DFT results

| compound | space group | system | theory | remark | result |
|---|---|---|---|---|---|
| orthorhombic NaAuO₂(100) surface | No. 63 | 5.4 Å thick film | HISS | - | valence band maximum below the vacuum level 6.04 eV |
| rhombohedral Ba₇Al₁₀ | No. 166 | Zn_Al (site 2 of 3), on 1 of 20 sublattice sites | DFT (r2SCAN) | - | electronic density of states near the Fermi level (within about 0.4 eV) 0.448 states/eV per atom |
| tetragonal Ag₂CuInS₄(100) surface | No. 82 | 5.6 Å thick film | hybrid DFT (HSE06) | - | theoretical bandgap energy 1.71 eV |
| hexagonal Ca₆FeN₅ | No. 193 | - | r²SCAN+rVV10 | doubtful: the cells may differ in a second way, such as a distortion that only some of them made, so their differences needn't come from the stated change | electronic density of states near the Fermi level (within about 0.4 eV) 0.196 states/eV per atom |
| tetragonal Y₂NiAl₈ | No. 123 | neutral Ni_Al (site 3 of 3), simulation box of 33 atoms | BEEF-vdW | - | electronic density of states near the Fermi level (within about 0.4 eV) 0.328 states/eV per atom |
| Ca2Ag5Zn5 | Pmmm | neutral Ca-on-Ag antisite (next to 5 Ag, 3 Ca and 4 Zn), 24-atom cell, from the pure elements | DFT (LDA) | doubtful: it includes the strain energy of another functional's geometry | defect formation energy 0.34 eV |
| tetragonal Ca₂CoNaN | No. 123 | - | hybrid DFT (HSE06) | - | electronic density of states near the Fermi level (within about 0.4 eV) 0.413 states/eV per atom |
| tetragonal Mg₃TiCo₄ | No. 123 | - | DFT-PBEsol | - | atomic volume 12.9 A^3/atom |
| orthorhombic HfCoSi(010) surface | No. 62 | 5.7 Å thick film | r²SCAN+rVV10 | - | electronic density of states near the Fermi level (within about 0.2 eV) 0.573 states/eV per atom |
| cubic MnNi₃Se₄ | No. 215 | As_Se, on 1 of 16 sublattice sites | DFT-PBEsol | - | substitution energy E_sub 0.67 eV |
| trigonal As₂Se₃ | No. 164 | - | rVV10 | - | hole eff. mass (directional harmonic avg.) 0.382 m_0 |
| trigonal Co₃Si₂(0001) surface | No. 164 | 9.3 Å thick film | DFT (r2SCAN) | - | electronic density of states near the Fermi level (within about 0.2 eV) 0.708 states/eV per atom |
| tetragonal CaInN | No. 129 | neutral V_N, simulation box of 24 atoms | HISS | - | electronic density of states near the Fermi level (within about 0.4 eV) 0.096 states/eV per atom |
| Mg3HgTeSe3 | R3m | - | hybrid DFT (HSE06) | - | ΔH_f -1.05 eV/atom |
| monoclinic CuSnBiTe₃(010) surface | No. 11 | 4.2 Å thick film | sX-LDA | doubtful: this k-mesh is coarse for a metal | conduction band minimum below the vacuum level 4.05 eV |
| CrMnIrSi | F-43m | - | SevenNet-0 (machine-learned potential) | - | lowest Γ-point phonon frequency excluding acoustic modes (imaginary reported as negative) 116.9 cm-1 |